formula; symmetry; system; functional; result
VB; -; (001) film, about 9 Å thick; DFT (PBE); DOS near EF (about ±0.2 eV) 0.467 states/eV per atom
orthorhombic ordered Ge₀.₅Si₀.₅O₂; Cmmm; (010) surface plane, slab thickness = 6.1 Å; HSE06@PBE; calculated direct gap Eg,dir 4.367 eV
orthorhombic GeSc₂Se₂Te₂; Imm2; (100) surface plane, slab thickness = 8.3 Å; DFT (PBE); calculated E_gap 0.34 eV
rhombohedral NiPt; R3̄m; (112̄0) surface plane, slab thickness = 8.0 Å; DFT (PBEsol); WF 5.08 eV